Simulation summary

Calculations on FeI2 (P-3m1) with r2SCAN+rVV10 yield a density of states within about 0.4 eV of the Fermi level of 0.741 states/eV per atom and a largest spin moment on one atom of 3.496 μB. Measurements on it find an ordered moment of 3.7 μB (CdI2 type, for Fe).
With PBE, we obtain for the neutral Hf_Ti defect (next to 6 N) in Ti3HfCN3 (P4/mmm) (relative to the pure elements, supercell of 32 atoms) a formation energy of -0.2 eV.
With PBEsol+D3(BJ), we obtain for perovskite MgGeO3 a mean electron effective mass of 0.38 electron masses.
With RPBE, we obtain for a (100) film of CoNiCu (about 12 Å thick ({0001} on the underlying hexagonal axes)) a density of states within about 0.2 eV of the Fermi level of 1.014 states/eV per atom, a spin polarisation near the Fermi level of -65.28 % and a largest spin moment on one atom of 1.767 μB.
With PBE, we obtain for the Sb_Sn defect (next to 2 Ge and 2 Sn) in ordered Sn0.3Ge0.7 (Cm) (with 16.7% antimony) a lattice constant a of 14.16 Å, a lattice constant b of 4.285 Å, a lattice constant c of 10.51 Å, a mean distance from the doped site to its 4 nearest neighbours of 2.781 Å and a change in volume per atom of 1.267 %.
With PBE+D3(BJ), we obtain for the Sb_P defect in Pd3P2S8 (P-3m1) (1 of 4 replaced) a substitution energy of 1.2 eV.
Calculations on Mo substituting for Nb in ScNbSi4 (I4/mmm) (1 in 4) with PET-OMAD-S (machine-learned potential) yield a substitution energy of 1.0 eV.
Calculations on a MnBi(11-20) slab (P63/mmc) (4.2 Å thin film) with PBEsol yield a net magnetic moment of 1.7 μB per atom.